Simulation summary

formula; method; remark; activation enthalpy at 298 K (one step) [kJ/mol]; activation entropy at 298 K and 1 bar (one step) [J/(mol K)]
the gas-phase reaction InMe2(NHtBu) → InMe2(NH2) + Me2C=CH2; PBE0-D3(BJ); not checked against measurements; 260.4; 5